First-principles data

V3Ti5Li4O16 in No. 8 was studied in r2SCAN+U, where its highest magnetic moment on any atom equals 1.86 Bohr magnetons, its saturation magnetisation μ_0M_s equals 0.00 T and its energy gain of the FM state over the most stable alternative spin configuration equals -2 meV per magnetic atom.

FeCu8Sr7O16 in No. 42 was studied in r2SCAN+U (remark: the magnetic order is undecided), where its highest magnetic moment on any atom equals 3.49 Bohr magnetons, its saturation magnetisation μ_0M_s equals 0.11 T and its energy gain of the FM state over the most stable alternative spin configuration equals 1 meV per magnetic atom.

FeVTe2 in P-3m1 was studied in r²SCAN, where its highest magnetic moment on any atom equals 3.28 Bohr magnetons, its saturation magnetisation μ_0M_s equals 0.00 T, its magnitude of the spin polarization at the Fermi level equals 0.00 % and its energy gain of the FM state over the most stable alternative spin configuration equals -96 meV per magnetic atom.

Within r²SCAN, GaPdNb6 in No. 200 (remark: the magnetic order is undecided) is found to have a highest magnetic moment on any atom of 0.15 Bohr magnetons, a saturation magnetisation μ_0M_s of 0.14 T, a magnitude of the spin polarization at the Fermi level of 16 % and an energy gain of the FM state over the most stable alternative spin configuration of 3 meV per magnetic atom.

V15Nb16TeO80 in No. 8 was studied in GGA-PBEsol (remark: the magnetic order is undecided), where its highest magnetic moment on any atom equals 0.21 Bohr magnetons and its saturation magnetisation μ_0M_s equals 0.01 T.

Within r²SCAN, ZrFe2Si2 in Pbcm is found to have a highest magnetic moment on any atom of 2.22 Bohr magnetons, a saturation magnetisation μ_0M_s of 0.00 T, a magnitude of the spin polarization at the Fermi level of 0.00 % and an energy gain of the FM state over the most stable alternative spin configuration of -76 meV per magnetic atom.

Gd3InMo6O24 in P1 was studied in r²SCAN (remark: the magnetic order is undecided), where its highest magnetic moment on any atom equals 6.88 Bohr magnetons, its saturation magnetisation μ_0M_s equals 0.53 T and its energy gain of the FM state over the most stable alternative spin configuration equals 0.0 meV per magnetic atom.

Within r²SCAN, W18RhZn17N36 in No. 12 (remark: the magnetic order is undecided) is found to have a highest magnetic moment on any atom of 0.64 Bohr magnetons, a saturation magnetisation μ_0M_s of 0.02 T and an energy gain of the FM state over the most stable alternative spin configuration of 0.0 meV per magnetic atom.

Fe3MnSi8 in No. 123 was studied in r²SCAN (remark: the magnetic order is undecided), where its highest magnetic moment on any atom equals 0.73 Bohr magnetons, its saturation magnetisation μ_0M_s equals 0.10 T, its magnitude of the spin polarization at the Fermi level equals 9 % and its energy gain of the FM state over the most stable alternative spin configuration equals 7 meV per magnetic atom.

RhV in No. 65 was studied in r²SCAN (remark: the magnetic order is undecided), where its highest magnetic moment on any atom equals 0.52 Bohr magnetons, its saturation magnetisation μ_0M_s equals 0.00 T, its magnitude of the spin polarization at the Fermi level equals 0.00 % and its energy gain of the FM state over the most stable alternative spin configuration equals -4 meV per magnetic atom.

Ga6Co3Fe3Zr in No. 2 was studied in r²SCAN (remark: the magnetic order is undecided), where its highest magnetic moment on any atom equals 2.64 Bohr magnetons, its saturation magnetisation μ_0M_s equals 0.00 T, its magnitude of the spin polarization at the Fermi level equals 0.00 % and its energy gain of the FM state over the most stable alternative spin configuration equals -1 meV per magnetic atom.

Within r²SCAN, VTa2C3 in No. 164 is found to have a highest magnetic moment on any atom of 0.69 Bohr magnetons, a saturation magnetisation μ_0M_s of 0.00 T, a magnitude of the spin polarization at the Fermi level of 0.00 % and an energy gain of the FM state over the most stable alternative spin configuration of -26 meV per magnetic atom.

Within r2SCAN0, PdSi7O16 in No. 5 (remark: the magnetic order is undecided) is found to have a highest magnetic moment on any atom of 0.76 Bohr magnetons, a saturation magnetisation μ_0M_s of 0.06 T and an energy gain of the FM state over the most stable alternative spin configuration of 0.0 meV per magnetic atom.

Within r2SCAN+rVV10, Li2Ni2C in P4/mmm is found to have a highest magnetic moment on any atom of 0.35 Bohr magnetons, a saturation magnetisation μ_0M_s of 0.17 T, a magnitude of the spin polarization at the Fermi level of 8 % and an energy gain of the FM state over the most stable alternative spin configuration of 9 meV per magnetic atom.

Within r2SCAN+rVV10, ZnMnO3 in R-3 (remark: the magnetic order is undecided) is found to have a highest magnetic moment on any atom of 2.51 Bohr magnetons, a saturation magnetisation μ_0M_s of 0.73 T and an energy gain of the FM state over the most stable alternative spin configuration of 0.0 meV per magnetic atom.

Within HSE, Nd3FeO6 in Cmc21 (remark: 4f moments left out; the magnetic order is undecided) is found to have a highest magnetic moment on any atom of 3.77 Bohr magnetons, a saturation magnetisation μ_0M_s of 0.39 T and an energy gain of the FM state over the most stable alternative spin configuration of 1 meV per magnetic atom.

Co3Ni5Li4O16 in No. 8 was studied in r2SCAN+U (remark: the magnetic order is undecided), where its highest magnetic moment on any atom equals 1.63 Bohr magnetons, its saturation magnetisation μ_0M_s equals 0.05 T and its energy gain of the FM state over the most stable alternative spin configuration equals -15 meV per magnetic atom.

Within r2SCAN+rVV10, Sn3Sc10Sb3 in No. 189 is found to have a highest magnetic moment on any atom of 0.20 Bohr magnetons, a saturation magnetisation μ_0M_s of 0.00 T, a magnitude of the spin polarization at the Fermi level of 0.00 % and an energy gain of the FM state over the most stable alternative spin configuration of -4 meV per magnetic atom.

Bi2Gd3O8 in No. 8 was studied in r²SCAN, where its highest magnetic moment on any atom equals 6.87 Bohr magnetons, its saturation magnetisation μ_0M_s equals 0.00 T and its energy gain of the FM state over the most stable alternative spin configuration equals -4 meV per magnetic atom.

Within r²SCAN, GaCo2La2 in No. 71 is found to have a highest magnetic moment on any atom of 1.55 Bohr magnetons, a saturation magnetisation μ_0M_s of 0.27 T, a magnitude of the spin polarization at the Fermi level of 14 % and an energy gain of the FM state over the most stable alternative spin configuration of 13 meV per magnetic atom.

Within r²SCAN, Zn7Ti6 in No. 166 (remark: the magnetic order is undecided) is found to have a highest magnetic moment on any atom of 1.11 Bohr magnetons, a saturation magnetisation μ_0M_s of 0.00 T, a magnitude of the spin polarization at the Fermi level of 0.00 % and an energy gain of the FM state over the most stable alternative spin configuration of -3 meV per magnetic atom.

ThGdTe6 in No. 6 was studied in r2SCAN+rVV10 (remark: the magnetic order is undecided), where its highest magnetic moment on any atom equals 7.04 Bohr magnetons, its saturation magnetisation μ_0M_s equals 0.00 T, its magnitude of the spin polarization at the Fermi level equals 0.00 % and its energy gain of the FM state over the most stable alternative spin configuration equals -1 meV per magnetic atom.

PbCe2C2 in No. 15 was studied in r²SCAN, where its highest magnetic moment on any atom equals 0.63 Bohr magnetons, its saturation magnetisation μ_0M_s equals 0.00 T, its magnitude of the spin polarization at the Fermi level equals 0.00 % and its energy gain of the FM state over the most stable alternative spin configuration equals -18 meV per magnetic atom.

Cr5Si in No. 164 was studied in r²SCAN, where its highest magnetic moment on any atom equals 1.91 Bohr magnetons, its saturation magnetisation μ_0M_s equals 0.33 T and its magnitude of the spin polarization at the Fermi level equals 88 %.

V3CaO5 in No. 63 was studied in r²SCAN, where its highest magnetic moment on any atom equals 1.66 Bohr magnetons, its saturation magnetisation μ_0M_s equals 0.00 T and its energy gain of the FM state over the most stable alternative spin configuration equals -123 meV per magnetic atom.

Mn16GeSi15O48 in P1 was studied in r2SCAN+U, where its highest magnetic moment on any atom equals 4.23 Bohr magnetons, its saturation magnetisation μ_0M_s equals 0.00 T and its energy gain of the FM state over the most stable alternative spin configuration equals -15 meV per magnetic atom.

Mn2Ta Laves phase was studied in GGA-PBEsol (remark: the magnetic order is undecided), where its highest magnetic moment on any atom equals 0.63 Bohr magnetons, its saturation magnetisation μ_0M_s equals 0.00 T, its magnitude of the spin polarization at the Fermi level equals 0.00 % and its energy gain of the FM state over the most stable alternative spin configuration equals -2 meV per magnetic atom.

Within r²SCAN, AlGa2Fe6 in No. 12 is found to have a highest magnetic moment on any atom of 2.73 Bohr magnetons, a saturation magnetisation μ_0M_s of 1.58 T, a magnitude of the spin polarization at the Fermi level of 10 % and an energy gain of the FM state over the most stable alternative spin configuration of 66 meV per magnetic atom.

W2Y2O7 in No. 12 was studied in r2SCAN+U (remark: the magnetic order is undecided), where its highest magnetic moment on any atom equals 1.46 Bohr magnetons, its saturation magnetisation μ_0M_s equals 0.00 T and its energy gain of the FM state over the most stable alternative spin configuration equals -7 meV per magnetic atom.

CrMn2AlB4 in Pmmm was studied in r²SCAN, where its highest magnetic moment on any atom equals 2.51 Bohr magnetons, its saturation magnetisation μ_0M_s equals 0.00 T and its magnitude of the spin polarization at the Fermi level equals 0.00 %.

Within r2SCAN+rVV10, Ba2LiNa6 in No. 12 (remark: the magnetic order is undecided) is found to have a highest magnetic moment on any atom of 0.08 Bohr magnetons, a saturation magnetisation μ_0M_s of 0.02 T, a magnitude of the spin polarization at the Fermi level of 5 % and an energy gain of the FM state over the most stable alternative spin configuration of 3 meV per magnetic atom.

Cu7Ni3 in No. 166 was studied in r²SCAN (remark: the magnetic order is undecided), where its highest magnetic moment on any atom equals 0.82 Bohr magnetons, its saturation magnetisation μ_0M_s equals 0.00 T, its magnitude of the spin polarization at the Fermi level equals 0.00 % and its energy gain of the FM state over the most stable alternative spin configuration equals -3 meV per magnetic atom.